[HSE06 with r2SCAN's spin-orbit shift] LaOI on Cu2WS4: calculated bandgap of Cu2WS4 = 2.48 eV, calculated bandgap of LaOI = 4.50 eV
[HSE06 with r2SCAN's spin-orbit shift] bilayer with MoSi2N4 on top of BiI3: calculated bandgap of BiI3 = 2.16 eV, calculated bandgap of MoSi2N4 = 2.40 eV